Li2TiGeO5 in P1 was studied in r²SCAN, where its magnetization M equals 0.00 Bohr magnetons per atom.
Na3OsO5 in P3121 was studied in r²SCAN, where its max. atomic moment equals 0.35 μ_B, its μ_0M_s equals 0.00 T and its min(E_non-FM) − EFM equals -5 meV per magnetic atom.